Calculated properties

Calculations on Hf₂N₂S (No. 164) with PBEsol yield a calculated VBM–CBM gap of 0.79 eV.